Simulation summary

r²SCAN run on PbLuCuSe3 (Cmcm, No. 63) finished: average volume per atom = 23.6 Å3/atom
r²SCAN run on Sc4Ni2Rh (R-3m, No. 166) (remark: metallic, and in good metals electrons carry most of the heat) finished: B/G = 2.16, longitudinal speed of sound = 5.42 km/s, transverse speed of sound = 2.90 km/s, average speed of sound = 3.24 km/s, Debye temperature θ_D = 369 K, minimum lattice thermal conductivity κ_min = 0.92 W m⁻¹ K⁻¹
r2SCAN+rVV10 run on PrSm3S6 (P2_1/m, No. 11) finished: electron effective mass m* = 0.76 m0
HSE06 run on Cs2NaIF6 (P-1) finished: computed VBM–CBM gap = 4.93 eV
r²SCAN run on PaPt3 (P6_3/mmc, No. 194) finished: partial DOS of Pa 6d states at E_F per eV and Pa atom = 0.38, partial DOS of Pa 5f states at E_F per eV and Pa atom = 0.69, partial DOS of Pt 5d states at E_F per eV and Pt atom = 0.12
r²SCAN run on RbEu(SeO4)2 (C2/m) finished: elastic modulus c44 = 12.8 GPa, elastic modulus c55 = 10.9 GPa, elastic modulus c66 = 8.3 GPa, elastic modulus c15 = -4.5 GPa, elastic modulus c25 = -6.5 GPa, elastic modulus c35 = -4.6 GPa
r²SCAN run on KTaV2O8 (Pnma, No. 62) finished: d_NN(V–O) = 1.60 Å, d_NN(Ta–O) = 1.96 Å, d_NN(K–O) = 2.66 Å
r2SCAN+rVV10 run on C26H36N2O2 (P-1, No. 2) finished: electron effective mass along a direction 11° from [110] = 4.0 m0, electron mass in a direction 22° away from the perpendicular to the b–c plane = 7.0 m0, electron effective mass at 4° from the normal to the ab plane = 38 m0
r2SCAN shifted to the HSE06 gap run on Cs3Mg2HgF9 (P-3m1) finished: direct absorption onset at α = 1 μm⁻¹ = 5.76 eV, computed absorption onset relative to the band gap = 0.42 eV, direct absorption onset at α = 10 μm⁻¹ = 6.11 eV, optical absorption coefficient for vertical transitions at a wavelength of 589 nm = 0.00 per μm, photovoltaic efficiency limit of a 0.5 μm film from direct optical transitions = 0.0 %
r²SCAN run on Mg3ZnAl12 (P4/mmm, No. 123) finished: partial DOS of Zn 3d states at E_F per eV and Zn atom = 0.019, partial DOS of Al 3p states at E_F per eV and Al atom = 0.30
r²SCAN run on Rh6IrGa (P4/mmm, No. 123), 193Ir Mössbauer spectrum finished: chemical isomer shift of Ir relative to iridium metal = 0.74 mm/s
r²SCAN run on Sc5Bi2As2 (Cmce, No. 64) finished: formation energy per atom = -1.07 eV/atom
r²SCAN run on Cs2Sr(TeO3)2 (R-3m, No. 166) finished: hole effective mass in the ab plane = 17 m0, m_h* along c = 1.8 m0
r²SCAN run on Ti2V3Ni (R-3m, No. 166) finished: net magnetization = 0.00 μB/atom
HSE06 run on AcFeO3 (Pm-3m, No. 221) finished: computed VBM–CBM gap = 3.69 eV
r²SCAN run on MnNiPt6 (P4/mmm, No. 123) finished: d_NN(Ni–Pt) = 2.73 Å, closest Pt–Pt contact distance = 2.73 Å, d_NN(Mn–Pt) = 2.74 Å
r²SCAN run on Al2Se3 (Pnma, No. 62) finished: E_hull = 0.0 meV atom⁻¹, cohesive energy of the solid = 3.96 eV/atom, crystal density = 3.99 g/cc [experiment: Al2Se3 (defect wurtzite, P63mc): density 3.91 g/cm³; Al2Se3 (phase not stated): cohesive energy 3.93 eV per atom (heats of formation)]
r2SCAN+rVV10 run on Ag2IrF8 (C2/m, No. 12), 193Ir Mössbauer spectrum finished: chemical isomer shift of Ir relative to iridium metal = -0.74 mm/s
r²SCAN run on Ni4CuAl3 (P4/mmm, No. 123) finished: Cu-site V_zz = 0.77 ×10²¹ V/m², asymmetry parameter η of the Cu EFG tensor = 0.00, magnitude of e²qQ/h at the Cu site = 4.10 MHz, highest Cu NQR frequency = 2.05 MHz
r²SCAN run on ScAu2Sb (P4/mmm, No. 123) finished: CIE 1976 lightness = 80, color coordinate a* = 0.00, b* (CIELAB color) = 2, chroma (C*_ab) = 2
r²SCAN run on Ba3WO6 (P1, No. 1) finished: E_hull = 0.0 meV atom⁻¹, cohesive energy of the solid = 6.05 eV/atom, crystal density = 7.06 g/cc, formation energy per atom including spin-orbit coupling = -2.936 eV/atom
r²SCAN run on Cr5Rh6Al (Immm, No. 71) finished: formation energy per atom = -0.29 eV/atom
r2SCAN with spin–orbit coupling run on Cs3K2AuSb2 (R-3m, No. 166) finished: SOC-induced valence-band spin splitting = 0.00 meV, valence-band spin-splitting coefficient α = 0.00 eV Å, conduction-band spin splitting Δ_c = 0.00 meV, SOC-induced spin-splitting parameter α (conduction band) = 0.00 eV Å
r²SCAN run on Cs2NaTbF6 (Fm-3m, No. 225) finished: formation energy per atom = -3.60 eV/atom